{"compound": "TaCoNi2Al2", "space_group": "Amm2", "method": "PBEsol", "theoretical band gap [eV]": 0.00}
{"compound": "SnSb₂O₆", "space_group": "R3, no. 146", "system": "+1% uniaxial strain along [11-20]", "method": "PBE+D3(BJ)", "remark": "doubtful", "hole mass (harmonic mean over directions) [m_e]": 2.395}
{"compound": "Sr2PbSnO6", "space_group": "Fm-3m", "system": "on the lattice of Sr2TiSnO6", "method": "r2SCAN", "remark": "doubtful", "hole mass (harmonic mean over directions) [m_e]": 0.530}
{"compound": "RuCoNiGe₆", "space_group": "Imm2, no. 44", "method": "r2SCAN", "formation energy [eV per atom]": -0.06}
{"compound": "greenockite (cadmium monosulfide)", "measured": "electronic permittivity = 5.3, refractive index = 2.5 (visible spectrum)", "method": "r2SCAN+D3(BJ)-ATM", "lowest optical phonon at the zone centre (negative if imaginary) [cm⁻¹]": 41.05, "mean electronic relative permittivity": 5.394, "long-wavelength refractive index (mean over directions)": 2.323}
{"compound": "Mg3Cd3S4Se2", "space_group": "Cm", "system": "+2.25% shear strain between [010] and [001]", "method": "PBEsol", "hole mass (harmonic mean over directions) [m_e]": 0.478, "energy relative to the unstrained cell [meV/atom]": 1.193, "shear stress [GPa]": 0.867}
{"compound": "ordered Ge₀.₁Si₀.₉", "space_group": "R3m, no. 160", "method": "GFN1-xTB (tight binding)", "electron effective mass [electron masses]": 0.38}
{"compound": "germanium(II) selenide", "system": "2D slab", "method": "LDA", "electron affinity [eV]": 3.54}
{"compound": "wurtzite gallium(III) antimonide", "system": "at 2 GPa", "measured": "GaSb (F-43m) at ambient pressure: density = 5.6137 g/cm³ (single crystal, 298 K)", "method": "r2SCAN", "lattice constant a [Å]": 4.270, "lattice constant c [Å]": 7.050, "density [g/cm³]": 5.712, "mean distance to the nearest neighbour [Å]": 2.622}
{"compound": "ordered W₀.₂₅Mo₀.₇₅Se₂", "space_group": "P6̄m2, no. 187", "system": "+0.5% uniaxial strain along [1-100]", "method": "GFN1-xTB (tight binding)", "volume [Å³ per atom]": 19.8}
{"compound": "Rb₃Ge₃Br₂ClI₆", "space_group": "Cm, no. 8", "system": "+1.5% biaxial strain in the (001) plane, other dimensions held", "method": "PBEsol", "hole mass (harmonic mean over directions) [m_e]": 0.084, "energy relative to the unstrained cell [meV/atom]": 1.602, "mean in-plane stress, positive in tension [GPa]": 0.520}
{"compound": "HgAlInS₂Se₂", "space_group": "C2, no. 5", "method": "PBE", "lattice constant a [Å]": 8.043, "lattice constant b [Å]": 11.30, "lattice constant c [Å]": 5.713, "density [g/cm³]": 5.011, "mean distance to the nearest neighbour [Å]": 2.408, "β of the conventional cell [°]": 133.9}
{"compound": "Li₂Y", "space_group": "Fd3̄m, no. 227", "method": "LDA", "Poisson's ratio (Hill average)": 0.351, "longitudinal speed of sound in a polycrystal [km/s]": 3.900, "transverse speed of sound in a polycrystal [km/s]": 1.867, "elastic Debye temperature [K]": 223.9}
{"compound": "ordered NaTa₀.₅Nb₀.₅O₃", "space_group": "Fm3̄m, no. 225", "system": "-1% uniaxial strain along [110]", "method": "r2SCAN", "electron effective mass [electron masses]": 0.42}
{"compound": "ordered Sn₀.₂₅Si₀.₇₅O₂", "space_group": "P3m1, no. 156", "system": "on the lattice of GeSi3O8", "method": "PBE", "hole mass (harmonic mean over directions) [m_e]": 1.925}
{"compound": "PbSi₄Ge₅", "space_group": "I4̄m2, no. 119", "system": "-2% biaxial strain in the (001) plane", "method": "r2SCAN", "energy relative to the unstrained cell [meV/atom]": 8.433, "mean in-plane stress, positive in tension [GPa]": -2.996}
{"compound": "ZnSnO₂", "space_group": "Imma, no. 74", "system": "at 6 GPa", "method": "PBEsol", "volume [Å³ per atom]": 14.5}
{"compound": "Hf2ZrSe5Te", "space_group": "Cm", "system": "+3% biaxial strain in the (100) plane", "method": "PBE+D3(BJ)", "energy relative to the unstrained cell [meV/atom]": 7.962, "mean in-plane stress, positive in tension [GPa]": 1.670}
{"compound": "w-aluminium nitride", "system": "+2.4% uniaxial strain along [0001]", "measured": "unstrained AlN (wurtzite, P63mc): band gap = 6.2 eV (300 K, direct)", "method": "HSE06@PBE", "theoretical smallest direct gap [eV]": 5.516}
{"compound": "Cd5ZnS5Se", "space_group": "P2", "system": "-1.5% uniaxial strain along [001]", "method": "PBEsol", "theoretical smallest direct gap [eV]": 1.012}
{"compound": "ordered GaSe₀.₅S₀.₅", "space_group": "P6₃mc, no. 186", "system": "-0.5% biaxial strain in the (0001) plane", "method": "r2SCAN+D3(BJ)", "theoretical smallest direct gap [eV]": 1.909}
{"compound": "Sr₂RhMnO₆", "space_group": "P3̄m1, no. 164", "method": "r2SCAN", "largest spin moment on one atom [μB]": 2.730}
{"compound": "CaSnZr₂O₆", "space_group": "P4/mmm, no. 123", "system": "at 4 GPa", "method": "PBE", "theoretical smallest direct gap [eV]": 2.757}
{"compound": "Zn₃Bi₂", "space_group": "Pn3̄m, no. 224", "method": "PBE", "remark": "doubtful", "density of states within about 0.2 eV of the Fermi level [states/eV per atom]": 0.315}